DFT results

When an N vacancy near the interface of Al2O3 on GaN(0001) (4.1 Å into the GaN from interface 1, the Ga face, (0001), of GaN against Al2O3) is calculated with HISS (remark: one site in one model; shallow levels aren't counted), the charge state with minimum formation energy at the GaN VBM is 3 e and the charge state with the lowest formation energy for E_F at the CBM of GaN is -1 e.
When V_Ga near the SiO2/GaN(1-100) interface (in GaN, 1.5 Å from interface 2, bonded to 4 N atoms) is calculated with HISS (remark: one site in one model; shallow levels aren't counted; the defect moves or rebonds away from this site), the charge state with minimum formation energy at the GaN VBM is 3 e and the charge state with the lowest formation energy for E_F at the CBM of GaN is -3 e.
We ran TASK on a Ga dangling bond (backed by three N) with added SH near the interface of HfO2 on GaN(0001) (interface 1 (HfO2 on Ga-polar GaN(0001)), 0.7 Å into the GaN) (remark: one site in one model; shallow levels aren't counted; a lower structure may be missing; the passivant also bonds to other atoms; its depth differs with its charge) and found that its charge state with minimum formation energy at the GaN VBM is 2 e and its charge state with the lowest formation energy for E_F at the CBM of GaN is 0.00 e.
When the oxygen vacancy with an added hydrogen atom near the interface of Al2SiO5 deposited on GaN(0001) (GaN(000-1)/a-Al2SiO5, N face, interface 2, distance 1.1 Å into a-Al2SiO5) is calculated with HISS (remark: one site in one model; shallow levels aren't counted; the passivant doesn't stay bonded at the defect; includes a wider rearrangement of the stack; its depth differs with its charge), the charge state with minimum formation energy at the GaN VBM is 3 e and the charge state with the lowest formation energy for E_F at the CBM of GaN is 1 e.